Computed values

compound & symmetry & method & volume [Å³ per atom] \\
\hline
rhombohedral Bi$_{2}$SeCl & R$\bar{3}$m, #166 & r²SCAN+rVV10 & 31.2 \\
CsNaCa6Si2As2 & P2/m & r2SCAN & 33.4 \\
monoclinic Li$_{7}$BiS$_{2}$ & C2/m, #12 & r²SCANh & 17.0 \\
RbHf3TiN5 & P3m1 & r2SCAN & 13.3 \\
trigonal Cu$_{2}$ReBr$_{6}$ & P$\bar{3}$, #147 & r²SCAN+rVV10 & 25.4 \\
rhombohedral MgHf$_{2}$WC$_{4}$ & R3m, #160 & r2SCAN & 11.8 \\
monoclinic Cs$_{2}$BeI$_{4}$ & P2$_{1}$/m, #11 & r²SCAN+rVV10 & 43.0 \\
tetragonal MnPd$_{2}$Zn & I4/mmm, #139 & r2SCAN & 14.3 \\